DFT results

[r2SCAN+rVV10 on rev-vdW-DF2 geometries] pristine (111) facet of Cu, ordered monolayer of the phosphonic acid C2H7O3P (R-PO(OH)2 → RPO3H* + ½ H2, R = ethyl), 4.55 molecules/nm², 1 per cell (remark: this kind of calculation missed its lab check; such changes were mostly too negative): work function shift ΔΦ on coating = -1.19 eV
[optB88-vdW on rev-vdW-DF2 geometries] bare rutile TiO2(110), ordered monolayer of the thiol C4H10S (R-SH → RS* + H*, R = butyl, H* on a surface anion), 2.61 molecules/nm², 1 per cell (remark: this kind of calculation missed its lab check; sensitive to the slab's thickness; such changes were mostly too negative): coating-induced vacuum level shift without band bending = -0.73 eV
[optB88-vdW on rev-vdW-DF2 geometries] bare W(110), ordered monolayer of the phosphonic acid C8H19O3P (R-PO(OH)2 → RPO3H* + ½ H2, R = octyl), 4.04 molecules per nm², 2 per cell (remark: this kind of calculation missed its lab check; such changes were mostly too negative; noisy by about 0.05 eV): work function shift ΔΦ on coating = -2.88 eV
[rev-vdW-DF2] HfO2(001) (monoclinic, clean surface), ordered monolayer of the thiol C12H10S (R-SH → RS* + H*, R = biphenyl-4-yl, H* on a surface anion), 3.79 molecules/nm², 2 per cell (remark: this kind of calculation missed its lab check; such changes were mostly too negative): coating-induced vacuum level shift without band bending = -1.29 eV
[rev-vdW-DF2] pristine (110) facet of Mo, ordered monolayer of the carboxylic acid C11H5F17O2 (R-COOH → RCOO* + ½ H2, R = 1H,1H,2H,2H-perfluorodecyl), 2.38 molecules/nm², 1 per cell (remark: this kind of calculation missed its lab check; such changes were mostly too negative; a carboxylate has bent over, and binds through its carbon too): work function shift ΔΦ on coating = 0.53 eV
[rev-vdW-DF2] hydroxylated α-Al2O3(0001), with 15.3 bridging OH per nm², ordered monolayer of the silanetriol C4H12O3Si (O-H* + R-Si(OH)3 → O-Si(OH)2R* + H2O, R = butyl), 3.41 molecules per nm², 2 per cell (remark: this kind of calculation missed its lab check; such changes were mostly too negative; the silanes aren't cross-linked): coating-induced vacuum level shift without band bending = 1.61 eV
[r2SCAN+rVV10 on rev-vdW-DF2 geometries] pristine (111) facet of Au, ordered monolayer of the thiol C11H24S (R-SH → RS* + ½ H2, R = undecyl), 4.58 molecules/nm², 1 per cell (remark: this kind of calculation missed its lab check; without the metal adatoms that real thiolates bind; such changes were mostly too negative; without the herringbone reconstruction): work function shift ΔΦ on coating = -1.40 eV
[rev-vdW-DF2] pristine (0001) facet of Co, ordered monolayer of the phosphonic acid C4H11O3P (R-PO(OH)2 → RPO3H* + ½ H2, R = butyl), 3.81 molecules/nm², 1 per cell (remark: this kind of calculation missed its lab check; such changes were mostly too negative): work function shift ΔΦ on coating = -1.51 eV
[optB88-vdW on rev-vdW-DF2 geometries] WO3(001) (monoclinic, clean surface), ordered monolayer of the thiol C11H24S (R-SH → RS* + H*, R = undecyl, H* on a surface anion), 3.69 molecules/nm², 2 per cell (remark: this kind of calculation missed its lab check; such changes were mostly too negative; protons moved, so the layer isn't quite the equation's product): coating-induced vacuum level shift without band bending = -1.91 eV
[optB88-vdW on rev-vdW-DF2 geometries] pristine (110) facet of Ta, ordered monolayer of the phosphonic acid C6H7O3P (R-PO(OH)2 → RPO3H* + ½ H2, R = phenyl), 5.21 molecules/nm², 2 per cell (remark: this kind of calculation missed its lab check; such changes were mostly too negative; noisy by about 0.05 eV; a proton has passed between the heads, so the equation gives their average form): work function shift ΔΦ on coating = -2.85 eV
[rev-vdW-DF2] bare TiN(100), ordered monolayer of the carboxylic acid C3H6O2 (R-COOH → RCOO* + ½ H2, R = ethyl), 4.48 molecules per nm², 2 per cell (remark: this kind of calculation missed its lab check; such changes were mostly too negative): work function shift ΔΦ on coating = 0.11 eV
[r2SCAN+rVV10 on rev-vdW-DF2 geometries] pristine (0001) facet of Ru, ordered monolayer of the phosphonic acid C12H24F3O3P (R-PO(OH)2 → RPO3H* + ½ H2, R = 12,12,12-trifluorododecyl), 3.17 molecules/nm², 1 per cell (remark: this kind of calculation missed its lab check; such changes were mostly too negative): work function shift ΔΦ on coating = -1.57 eV